DFT results

crystal & system & theory & remark & activation energy from the adsorbed reactant [eV] \\
\hline
reaction AlH2(acac)* → AlH(acac)* + H* on Al-terminated NiAl(100) & acac: acetylacetonate & rev-vdW-DF2 & this method missed its lab check; a bond is so stretched that an adsorbate may be little more than its pieces & 0.33 \\